Simulation summary

hybrid DFT (HSE06) run on CaY2SnN (space group P4/mmm, No. 123), neutral Y-on-Ca antisite defect, 30-atom supercell, referenced to the pure elements (remark: doubtful: it includes the strain energy of another functional's geometry) finished: formation energy = -0.14 eV
GAM run on Pd8InSn2 (space group Immm, No. 71), neutral Pd-on-Sn antisite defect, 33-atom supercell, referenced to the pure elements (remark: doubtful: it includes the strain energy of another functional's geometry) finished: formation energy = 2.30 eV
DFT (PBEsol) run on NbMnAu2 (space group P4/mmm, No. 123), neutral H interstitial, 32-atom supercell, referenced to the pure elements finished: formation energy = -0.20 eV
DFT (LDA) run on Ga3BN2P2 (space group P3m1, No. 156), neutral B vacancy defect, 32-atom supercell, referenced to the pure elements (remark: doubtful: it includes the strain energy of another functional's geometry) finished: formation energy = 2.97 eV
DFT (PBEsol) run on Hf4ZnInC2 (space group P-6m2), neutral Hf-on-Zn antisite, 32-atom cell, from the pure elements finished: formation energy = 0.24 eV
r2SCAN+D3(BJ)-ATM run on HfZr3N4 (space group P-6m2, No. 187), neutral Hf-on-Zr antisite defect (site 2 of 2), 32-atom supercell, referenced to the pure elements finished: formation energy = 0.06 eV
DFT (r2SCAN) run on Y8Si3Te3Se (space group R-3m, No. 166), neutral H interstitial, 30-atom supercell, referenced to the pure elements finished: formation energy = -0.59 eV
DFT (PBEsol) run on GaAl3PAs3 (space group P3m1, No. 156), neutral As vacancy defect (next to 3 Al and 1 Ga), 32-atom supercell, referenced to the pure elements finished: formation energy = 3.58 eV
DFT (LDA) run on ScHf2ZrN4 (space group P2/m, No. 10), neutral Hf vacancy defect (site 1 of 2), 32-atom supercell, referenced to the pure elements (remark: doubtful: it includes the strain energy of another functional's geometry) finished: formation energy = 4.27 eV
r2SCAN+rVV10 run on Pb2Bi2S3Po2 (space group P-3m1), neutral He interstitial, 36-atom cell, from the pure elements finished: formation energy = 0.44 eV
DFT (LDA) run on GaAl3B2P6 (space group C2), neutral Al vacancy (site 1 of 3), 36-atom cell, from the pure elements (remark: doubtful: it includes the strain energy of another functional's geometry) finished: formation energy = 3.52 eV
PET-OMat-S (machine-learned potential) run on CaCu4In (space group F-43m), neutral Ca-on-In antisite, 24-atom cell, from the pure elements finished: formation energy = 0.57 eV